[harmonic transition-state theory on r²SCAN+rVV10//rev-vdW-DF2] the reaction Ti(CH3)2Cp2* + H* → Ti(CH3)Cp2* + CH4* on Si/Ti-terminated C54-TiSi2(131) (axes a < b < c) (remark: the same calculation in rev-vdW-DF2 missed its lab check on barriers; only an estimate, as no saddle converged): log₁₀(k1/s⁻¹), forward step, per site with θ = 1 for each adsorbed reactant, T = 200 °C = 5.4, log₁₀(k1/s⁻¹), forward step, per site with θ = 1 for each adsorbed reactant, T = 300 °C = 7.0, log₁₀(k1/s⁻¹), forward step, per site with θ = 1 for each adsorbed reactant, T = 400 °C = 8.2